According to r2SCAN+rVV10, CuSO<sub>4</sub>·5H<sub>2</sub>O (No. 2) has a G of 16.0 GPa, a tensile modulus of 42.3 GPa, a Poisson ratio of 0.32, a crystal density of 2.39 g/cm^3, a K of 36.1 GPa and an A^U of 0.84. In the lab, it shows a density of 2.28 g/cm³ (293 to 298 K).
According to DFT-r2SCAN, Zr<sub>2</sub>Pd<sub>3</sub>Pt<sub>3</sub> (No. 47) has an average interband ε₂ between 800 and 2500 nm of 12.
At the r2SCAN+U+rVV10 shifted to the HSE06 gap level, KMnInCl<sub>4</sub> (No. 11) shows a static refractive index n(0) of 1.82, an ion-clamped dielectric constant of 3.32, a n at 589 nm of 1.87, a Δn (long-wavelength limit) of 0.049, a refractive-index anisotropy at 589 nm of 0.055 and a ν<sub>d</sub> of 22.
At the r2SCAN+rVV10 level, Au<sub>2</sub>SeS (No. 8) shows a G of 12.5 GPa, a tensile modulus of 33.3 GPa, a Poisson ratio of 0.33, a crystal density of 9.32 g/cm^3, a K of 27.6 GPa and an A^U of 5.3.
At the DFT-r2SCAN level, W<sub>4</sub>Fe<sub>3</sub> (No. 191) shows an interband ε<sub>2</sub> at 0.5 eV of 124, an interband ε<sub>2</sub> at 0.75 eV of 81, an interband ε<sub>2</sub> at 1 eV of 71, an interband ε<sub>2</sub> at 1.25 eV of 50, an interband ε<sub>2</sub> at 1.5 eV of 42 and an interband ε<sub>2</sub> at 2 eV of 30.
At the r2SCAN+U+rVV10 level, Tl3Mn2GeCl9 (P-3m1) shows an energy above the ground-state hull of 40 meV per atom, a crystal density of 4.79 g/cm^3 and a heat of formation with spin-orbit effects included of -1.251 eV/atom.
At the DFT-r2SCAN level, Sr<sub>2</sub>Rh<sub>3</sub>PdSb<sub>4</sub> (No. 115) shows a total DOS at the Fermi energy calculated with SOC of 0.51 per eV per atom.
According to DFT-r2SCAN, Y2Ni9Ga (Cmmm) has an electronic density of states at the Fermi level N(E<sub>F</sub>) of 0.72 per eV per atom.
At the r2SCAN shifted to the HSE06 gap level, Gd(OH)S (No. 11) shows a threshold energy for direct absorption of 1 per micrometer of 4.19 eV, a theoretical absorption onset energy minus bandgap of 0.47 eV, a threshold energy for direct absorption of 10 per micrometer of 4.32 eV, an optical absorption coefficient for vertical transitions at a wavelength of 589 nm of 0.00 per μm and an ideal solar cell efficiency for a 0.5 μm thick absorber with direct absorption only of 0.0 %.
At the r2SCAN+U shifted to the HSE06 gap level, CaTiW(PO<sub>4</sub>)<sub>3</sub> (No. 9) shows a theoretical absorption onset energy minus bandgap of 0.34 eV, a threshold energy for direct absorption of 10 per micrometer of 4.48 eV, an optical absorption coefficient for vertical transitions at a wavelength of 589 nm of 1.8 per μm and an ideal solar cell efficiency for a 0.5 μm thick absorber with direct absorption only of 10.6 %.
At the DFT-r2SCAN level, EuOsIrSi<sub>2</sub> (No. 119) shows an interband ε<sub>2</sub> at 3 eV of 11 and an interband ε<sub>2</sub> at 5 eV of 7.7.
At the r2SCAN+rVV10 level, SeI<sub>2</sub> (No. 227) shows an average QTAIM charge of Se of -0.14 e and an average QTAIM charge of I of 0.07 e.
At the DFT-r2SCAN level, Pt<sub>2</sub>PdSn (No. 123) shows an electronic density of states at the Fermi level N(E<sub>F</sub>) of 0.20 per eV per atom.
According to DFT-HSE06, BaZrSi<sub>2</sub>O<sub>7</sub> (No. 14) has a theoretical minimum vertical gap between the valence and conduction bands of 6.67 eV and a theoretical E<sub>g</sub>^SOC of 6.65 eV.
At the DFT-r2SCAN level, PdSnAs<sub>2</sub> (No. 12) shows a 4d-projected electron count per Pd site in the occupied bands of 9.2, a mean energy of the filled palladium 4d states measured from the Fermi level of -3.50 eV, a 5s-projected electron count per Sn site in the occupied bands of 1.6, a mean energy of the filled tin 5s states measured from the Fermi level of -6.91 eV, a 5p-projected electron count per Sn site in the occupied bands of 2.2 and a mean energy of the filled tin 5p states measured from the Fermi level of -3.37 eV.
At the DFT-r2SCAN level, Mn<sub>2</sub>Fe<sub>4</sub>GeSi (No. 166) shows a mean atomic volume of 11.7 Å³/atom.
At the DFT-r2SCAN level, BaRu2Xe5F22 (Fmmm) shows an elastic constant C<sub>11</sub> of 21.2 GPa, an elastic constant C<sub>12</sub> of 14.0 GPa, an elastic constant C<sub>13</sub> of 14.1 GPa, an elastic constant C<sub>22</sub> of 26.9 GPa, an elastic constant C<sub>23</sub> of 12.1 GPa and an elastic constant C<sub>33</sub> of 35.1 GPa.
According to DFT-r2SCAN, Ba<sub>2</sub>RhAgGa (No. 129) has a real part of the dielectric function at 633 nm of -2.8 and an imaginary part of the dielectric constant at a wavelength of 633 nm of 9.1.
At the DFT-r2SCAN level, Mg<sub>4</sub>Au<sub>5</sub>Sn (No. 123) shows an interband ε<sub>2</sub> at 0.5 eV of 101, an interband ε<sub>2</sub> at 0.75 eV of 81, an interband ε<sub>2</sub> at 1 eV of 54, an interband ε<sub>2</sub> at 1.25 eV of 50, an interband ε<sub>2</sub> at 1.5 eV of 41 and an interband ε<sub>2</sub> at 2 eV of 16.
According to DFT-r2SCAN, MgRu<sub>2</sub>B<sub>2</sub> (No. 127) (remark: metallic, and in good metals electrons carry most of the heat) has a ratio of bulk to shear moduli (K/G) of 2.14, a longitudinal sound velocity v<sub>L</sub> of 6.97 km s⁻¹, a transverse elastic wave velocity v<sub>t</sub> of 3.74 km s⁻¹, a Debye-averaged speed of sound of 4.18 km s⁻¹, a Debye temperature of 566 K and a minimal lattice thermal conductivity (k<sub>min</sub>) of 1.7 W m-1 K-1.
According to DFT-r2SCAN, the 193Ir Mössbauer spectrum of Cs<sub>5</sub>IrO<sub>6</sub> (No. 12) has a chemical isomer shift of Ir relative to iridium metal of 1.34 mm/s.
At the r2SCAN+U level, Sr<sub>3</sub>LaNi<sub>2</sub>O<sub>8</sub> (No. 38) shows a bulk modulus K of 134 GPa.
According to DFT-r2SCAN, YNi<sub>2</sub>Zn<sub>9</sub> (No. 141) (remark: metallic, and in good metals electrons carry most of the heat) has a ratio of bulk to shear moduli (K/G) of 2.72, a longitudinal sound velocity v<sub>L</sub> of 4.65 km s⁻¹, a transverse elastic wave velocity v<sub>t</sub> of 2.31 km s⁻¹, a Debye-averaged speed of sound of 2.59 km s⁻¹, a Debye temperature of 317 K and a minimal lattice thermal conductivity (k<sub>min</sub>) of 0.87 W m-1 K-1.
According to DFT-HSE06, C16H24B2P2 (P-1) has a theoretical band gap of 5.00 eV.